DFT results

## Ca2Zn7Al in P-4m2, #115
r2SCAN+SOC results
N(E) within ~0.4 eV of E_F: 0.422 states/eV per atom

## Y2NiGe3 in P6/mmm, #191
SCAN+rVV10 results
N(E) within ~0.4 eV of E_F: 0.351 states/eV per atom

## ε-TiO, Fe-for-Ti substitution (6-fold site), 1 in 18
GGA-PBEsol results
remark: doubtful: the average over energy may be far from the value at the Fermi level itself, and can even change the other way
N(E) within ~0.4 eV of E_F: 0.212 states/eV per atom

## IrPt2CuAl8 in C222, #21
DFT-LDA results
N(E) within ~0.4 eV of E_F: 0.414 states/eV per atom